a-SiO2 surface, OH coverage 4.1 nm⁻², reaction O-H* + O-GeF3* → (O)2GeF2* + HF (later ligand exchange; following O-H* + GeF4 → O-GeF3* + HF; the grafted Ge is bonded to one O and one OH of the surface), lateral cell area of 1.45 nm² by transition-state theory on ωB97M-V//r²SCAN+rVV10 with a CCSD(T) cluster correction (remark: r2SCAN+rVV10 missed its lab check on barriers; one patch of a glass that a learned potential made) -> log10 of the rate constant of crossing the barrier in s⁻¹ (100 °C) -0.7, log10 of the rate constant of crossing the barrier in s⁻¹ (200 °C) 2.1, log10 of the rate constant of crossing the barrier in s⁻¹ (300 °C) 3.9, log10 of the rate constant of crossing the barrier in s⁻¹ (400 °C) 5.2
Pt2Al3 in P-3m1, free-standing 1.25 nm diameter [0001] nanowire, 40 atoms per repeat, as Al24Pt16 by DFT (r2SCAN) (remark: not checked against measurements) -> excess energy over the bulk crystal (0 K) 0.543 eV/atom, excess energy per nominal surface area (0 K) 1.71 J/m²
a-GaZnO (Ga:Zn = 2:1), O atom (bonded to 1 Ga and 2 Zn; 3.52 Å from the defect) at interstitial H (charge -1; as H on metal; nearest metals Zn at 1.6 Å, Ga at 1.8 Å, Ga at 2.9 Å, Zn at 3.1 Å and Zn at 3.2 Å) by HSE06 on r²SCAN geometries (remark: such values missed their lab check; a learned potential made the glass; usually not the lowest form at this charge) -> quadrupole coupling C_Q of ¹⁷O 4.62 MHz
amorphous In-Zn oxide (In:Zn = 1:5), O atom (bonded to 1 In and 3 Zn at 1.93 to 2.26 Å), defect-free, quenched sample 4 by HSE06 on r²SCAN geometries (remark: such values missed their lab check; a learned potential made the glass) -> quadrupole coupling C_Q of ¹⁷O -1.31 MHz
alpha-Ge, H interstitial neighboring a vacancy, at the measured lattice, charge 0, spin 1/2, about Cs symmetry, nucleus: Ge with 4 Ge at 2.45 to 2.47 Å, 4.17 Å from the atom with the most spin, mean of 2 alike by hybrid DFT (HSE06) (remark: probably depends on the cell's size; sensitive to the k-mesh) -> net spin on the atom (in its Voronoi cell) 0.039 electrons, net s spin on the atom (in its PAW sphere) 0.002 electrons, net p spin on the atom (in its PAW sphere) 0.022 electrons, net d spin on the atom (in its PAW sphere) 0.001 electrons
N-decorated O vacancy near the interface of amorphous La2O3 on amorphous SiO2, depth in a-La2O3 = 1.8 Å, relative to interface 1 by DFT (r2SCAN) (remark: one site in one model; a metastable level in HSE06; the passivant doesn't stay bonded at the defect; includes a wider rearrangement of the stack; an unsure charge correction; its depth differs with its charge; the same calculation in HSE06 missed its lab check) -> transition level above valence band of amorphous La2O3 (+4/+3) 1.65 eV
RuSi in Pm-3m, Cr migration by the vacancy mechanism, on Si's site, paired with a vacancy of Si by DFT (r2SCAN) -> Bader charge of Cr (in the lowest state) 0.95 e, magnetic moment of Cr (in the lowest state) 2.43 μB, relaxation volume (in the lowest state) -4.9 Å³, shortest Cr-Ru distance (in the lowest state) 2.55 Å, shortest Cr-Si distance (in the lowest state) 2.86 Å
(111) face of bare rhodium, ordered monolayer of the carboxylic acid C3H6O2 (R-COOH → RCOO* + ½ H2, R = ethyl) by rev-vdW-DF2 (remark: not checked against measurements; a small difference, which magnifies errors) -> reaction energy per added molecule (on going from 4.02 to 4.60 per nm², negative if favourable) -1.1 eV, reaction energy per added molecule (on going from 4.60 to 5.36 per nm², negative if favourable) -0.8 eV
tetragonal (P42/nmc) Hf0.5Zr0.5O2 with Sc on 6.25% of the cation sites and W on 3.12% of the cation sites, stress-free, one quasi-random Zr15Hf14Sc2WO64 cell by HSE06 on r²SCAN+rVV10 geometries (remark: not checked against measurements) -> calculated band gap (counting any defect levels) 4.29 eV
ferroelectric orthorhombic (Pca2_1) Hf0.5Zr0.5O2(001) sandwiched between RuAl(110) electrodes under short-circuit conditions, 8 cation planes thick, ordered alloy, CsCl-type RuAl strained to fit the film, abrupt single-domain model, polarization counted from cubic fluorite, with 1 O removed for each outermost cation at its top interface, polarized toward the top interface, at the interface that the polarization points away from by r²SCAN+rVV10 (remark: not checked against measurements) -> areal density of contacts from the film's O to the electrode's Al 7.6 per nm², shortest length of contacts from the film's O to the electrode's Al 1.83 Å, mean length of contacts from the film's O to the electrode's Al 1.87 Å, areal density of contacts from the film's O to the electrode's Ru 11.4 per nm², shortest length of contacts from the film's O to the electrode's Ru 2.13 Å, mean length of contacts from the film's O to the electrode's Ru 2.23 Å
4H-SiC(0001):H (1 ML H on the top Si layer) after substitution of 6.1 H nm⁻² by Br, A = 0.98 nm² per surface cell by r²SCAN+rVV10 (remark: on the hexagonally stacked one of this polytype's two terraces) -> mean Bader charge before the modification (surface Si bonded to 1 Br of the added atoms) 2.87 e, mean Bader charge after the modification (surface Si bonded to 1 Br of the added atoms) 2.85 e, mean length of the intact back bonds to C before the modification (surface Si bonded to 1 Br of the added atoms) 1.879 Å, mean length of the intact back bonds to C after the modification (surface Si bonded to 1 Br of the added atoms) 1.875 Å
an intermediate of the gas-phase ligand exchange Pt(CH3)3Cp + Zn(C2H5)2 → Pt(C2H5)(CH3)2Cp + Zn(C2H5)(CH3), singlet, with both the old and the new bonds by ωB97X-D3(BJ) -> Pt-H Mayer bond order (additional bond between the two reactants) 0.15, C-C distance (additional bond between the two reactants) 4.22 Å, C-C Mayer bond order (additional bond between the two reactants) 0.13, total Hirshfeld charge on the first reactant's atoms -0.15 e